rhombohedral In5Sb4Bi [R3m], (11-20) surface plane, film thickness 7.0 Å
functional: SevenNet-l3i5 (machine-learned potential)
surface energy per unit area: 0.29 J/m^2

CdHgSeTe [P3m1], (11-20) surface, 4.5 Å film
functional: PBE
surface energy per unit area: 0.10 J/m^2